Simulation summary

MgAu₂ZnAl [P3m1] by DFT (LDA) => density of states within about 0.2 eV of the Fermi level 0.255 states/eV per atom
AlB2, (10-11) film, about 10 Å thick, with Mn for the outermost Al by DFT-HSE06 => density of states within about 0.2 eV of the Fermi level 0.123 states/eV per atom, spin polarisation near the Fermi level -15.98 %, largest spin moment on one atom 3.746 μB
Sr4Au2N [I4/mmm] by BEEF-vdW => density of states within about 0.2 eV of the Fermi level 0.464 states/eV per atom
Co₃Zn [P6̄m2], (112̄0) facet, slab thickness = 7.5 Å by DFT-HSE06 (remark: doubtful: the cells may be in different spin or electronic states, so their differences needn't come from the stated change) => density of states within about 0.2 eV of the Fermi level 0.180 states/eV per atom, spin polarisation near the Fermi level 44.75 %, largest spin moment on one atom 2.162 μB
La₄Sc [I4/mmm] by DFT-PBEsol => density of states within about 0.2 eV of the Fermi level 1.537 states/eV per atom
TiNiAl₂ [Cmcm], (001) facet, slab thickness = 15.6 Å by DFT (LDA) => density of states within about 0.2 eV of the Fermi level 0.772 states/eV per atom
Sc₃Au₂Ga₄ [C2/m] by DFT-PBEsol => density of states within about 0.2 eV of the Fermi level 0.542 states/eV per atom, shear modulus (Hill average) 54.41 GPa, Young's modulus (Hill average) 138.7 GPa, Poisson's ratio (Hill average) 0.274, longitudinal speed of sound in a polycrystal 4.559 km/s, transverse speed of sound in a polycrystal 2.543 km/s
MnAu₂Ag [I4̄m2] by DFT-HSE06 => density of states within about 0.2 eV of the Fermi level 0.284 states/eV per atom, spin polarisation near the Fermi level -16.71 %, largest spin moment on one atom 4.567 μB
Sc4Rh2NiGa [R-3m], (10-10) surface, 5.2 Å film by DFT-PBEsol => density of states within about 0.2 eV of the Fermi level 0.816 states/eV per atom
Co₂Ni, slab cut parallel to the (001) plane, t_film ≈ 10 Å, surface ∥ parent {100}_cubic, outermost Co → Rh by HSEsol (remark: doubtful) => density of states within about 0.2 eV of the Fermi level 0.377 states/eV per atom, spin polarisation near the Fermi level -58.19 %
Ti₃MoRh [Cmcm], (001) facet, slab thickness = 4.4 Å by vdW-DF-C09 => density of states within about 0.2 eV of the Fermi level 0.930 states/eV per atom
SrAg₂Zn [R3m] by MS-B86bl => density of states within about 0.2 eV of the Fermi level 0.422 states/eV per atom, mean Fermi velocity 7.853 10⁵ m/s
Ta2WTiC4, (100) film, about 9 Å thick by DFT-HSE06 (remark: doubtful) => density of states within about 0.2 eV of the Fermi level 0.300 states/eV per atom
La2GaAl5 [Amm2] by DFT-PBEsol (remark: doubtful) => density of states within about 0.2 eV of the Fermi level 0.309 states/eV per atom
CuGeSiP₃ [Cm], (010) facet, slab thickness = 5.6 Å by DFT-r2SCAN => density of states within about 0.2 eV of the Fermi level 0.371 states/eV per atom
Y₄IrAg₃ [P4/mmm], (110) facet, slab thickness = 7.4 Å by r2SCAN+rVV10 => density of states within about 0.2 eV of the Fermi level 0.754 states/eV per atom
TaSe₄ [P4/mcc], (110) facet, slab thickness = 12.5 Å by DFT-r2SCAN => density of states within about 0.2 eV of the Fermi level 0.216 states/eV per atom
HfFeGe [P4/nmm], (001) surface, 12.4 Å film by DFT (LDA) => density of states within about 0.2 eV of the Fermi level 0.410 states/eV per atom
YRuSn₂, slab cut parallel to the (001) plane, thickness ≈ 11 Å, indices referred to the ordered cell by WC => density of states within about 0.2 eV of the Fermi level 0.583 states/eV per atom
Sc₂RuIn [P4/mmm], (110) facet, slab thickness = 4.6 Å by DFT-r2SCAN => density of states within about 0.2 eV of the Fermi level 0.610 states/eV per atom
Rh5Al [P4/mmm] by r2SCAN+SOC => density of states within about 0.2 eV of the Fermi level 1.062 states/eV per atom
Sc₂NiAl₄Si₂ [I4/mmm], (001) facet, slab thickness = 9.3 Å by DFT-HSE06 => density of states within about 0.2 eV of the Fermi level 0.504 states/eV per atom
MgRhIn2 [Cmcm], (001) surface, 8.4 Å film by DFT-r2SCAN => density of states within about 0.2 eV of the Fermi level 0.458 states/eV per atom
PdSnSe3 [P21/m] by rVV10 => density of states within about 0.2 eV of the Fermi level 0.405 states/eV per atom, shear modulus (Hill average) 12.75 GPa, Young's modulus (Hill average) 34.70 GPa, Poisson's ratio (Hill average) 0.361